DFT results

compound & symmetry & case & theory & remark & result & experimental value \\
\hline
Pa$_3$Te & Pm-3m & (100) surface & DFT (PBE) & - & surface energy 1.39 J/m² & - \\
K$_5$Ir$_4$Zn$_2$As$_6$ & I4/mmm & - & r2SCAN+rVV10 & - & ΔH$_f$ -0.47 eV atom⁻¹ & - \\
Ra3BiBO3 & R3m & - & r2SCAN+rVV10 & - & ΔH$_f$ -2.37 eV atom⁻¹ & - \\
Zr$_3$Cu$_2$As$_2$Te$_2$ & P-3m1 & - & DFT (PBEsol) & - & ΔH$_f$ -0.60 eV atom⁻¹ & - \\
WSe2: monolayer WSe2 with 1 Au, 1 F and 2 W added, and 3 Se removed, structure c1a727 & - & - & our DFT code (PBEsol) & - & E − E$_{initial}$ -0.55 eV & - \\
MgIn$_2$Se$_4$ & I-4 & - & HSE06+D3 & - & theoretical lowest direct bandgap 2.34 eV; calculated density 5.00 g/cm3; E$_{compound}$ − E$_{competing}$ phases 14 meV atom⁻¹ & - \\
Sn in Si(001) (strain −3%, Δμ_Sb = −0.39 eV) & - & - & VASP (PBE) & - & E$_{surf}$ 0.774 J/m²; potential for clearing -0.811 eV; distance in chemical potential to a phase boundary 0.42 eV & - \\
orthorhombic Ba3PbNd8Pd4O20 & No. 30 & - & DFT (r2SCAN) & 4f moments left out & net magnetic moment μ 0.00 μB/atom & - \\
Li$_3$LaBi$_2$ & P-3m1 & - & r2SCAN+rVV10 & - & calculated density 6.60 g/cm3; E$_{compound}$ − E$_{competing}$ phases -32 meV atom⁻¹; atomization energy per atom 3.25 eV atom⁻¹ & - \\
tetragonal CsLaRh4As4 & P4/mmm & - & r2SCAN+rVV10 & - & volume per atom 21.2 Å³ per atom & - \\
Cu$_2$BeS$_2$ & P4$_1$2$_1$2 & P$_{\mathrm{S}}$ & the study of a defect (r2SCAN, against HSE06's band edges) & - & energy of formation of the defect with the Fermi energy at the gap centre, in the growth limit that favours it 1.62 eV & - \\
BaScSb & I4/mmm & - & r2SCAN+rVV10 & - & ΔH$_f$ -0.99 eV atom⁻¹ & - \\
InTiAsO$_6$ & P312 & - & DFT (r2SCAN) & - & volume per atom 10.8 Å³ per atom & - \\
ThCr2Si2-type SmCo2P2 & - & - & DFT (r2SCAN) & 4f moments left out; the magnetic order is undecided & net magnetic moment μ 0.34 μB/atom & - \\
LaCe & P4/nmm & - & DFT (PBE) & - & ΔH$_f$ 0.04 eV atom⁻¹ & - \\
As-doped CdTe (10^17.8 cm⁻³) grown at 420 °C with an anion share of 0.2 & - & - & our DFT code (r2SCAN) & - & base-10 logarithm of the hole concentration per cm³ 17.67; thermal ionisation energy of the acceptor 0.0518 eV; log₁₀ solid solubility (cm⁻³) 18.84; dopant supersaturation -0.282 eV & - \\
rock-salt EuS & Fm-3m & - & hybrid DFT (HSE06) & - & ΔH$_f$ -2.32 eV atom⁻¹ & formation enthalpy = -106.7 kcal/mol (298 K) \\
Mo$_2$GaC MAX phase & P6$_3$/mmc & (0001) surface & DFT (r2SCAN) & - & surface energy 2.37 J/m² & - \\
BiICl$_2$ & P2$_1$/m & - & vdW-DF3-opt2 & - & ΔH$_f$ -0.89 eV atom⁻¹ & - \\
trigonal LiIrSe2 & P-3m1 & - & the study of doping limits (r2SCAN, against HSE06's band edges) & - & E$_F$ − E$_V$ at the p-type doping limit -0.74 eV; n-type doping limit (E$_{CBM}$ − E$_F$) 1.04 eV & - \\
CeTh$_2$O$_6$ & P-3m1 & - & DFT (r2SCAN) & - & calculated density 9.07 g/cm3; E$_{compound}$ − E$_{competing}$ phases 7 meV atom⁻¹; atomization energy per atom 7.68 eV atom⁻¹ & - \\
PtGaAl & R-3m & - & DFT (r2SCAN) & - & volume per atom 17.2 Å³ per atom & - \\
La$_2$NiCuGa$_6$ & P4mm & - & DFT (r2SCAN) & - & theoretical bandgap energy 0.00 eV & - \\
La4Gd2O9 & C2/m & - & DFT (r2SCAN) & - & largest site-resolved magnetic moment 6.84 μB; magnetic polarization J 0.00 T; ferromagnetic stabilization energy relative to the lowest competing magnetic order -2 meV per magnetic atom & - \\